Calculated properties

DFT-r2SCAN gives the (001) surface plane of monoclinic MgO32Si16 in P2/m, #10 (2 O termination above Si2O, Si2O and 2 O, from the bulk band edges) an electron affinity of 1.55 eV.
DFT-HSE06 gives the (011) surface plane of monoclinic H3KO8S2 in P21/c, #14 (H termination above 2 O and H, from the bulk band edges) an electron affinity of 0.58 eV.
DFT-HSE06 predicts that the (10-11) surface plane of rhombohedral F6IrZn in R-3, #148 (half a layer of Zn termination above F, from the bulk band edges) has an electron affinity of 6.72 eV.
DFT-HSE06 predicts that the (110) surface of Ag3VSe2S2 in Cmm2 (ending in half a plane of Ag over Se, from the bulk band edges) has an electron affinity of 3.02 eV.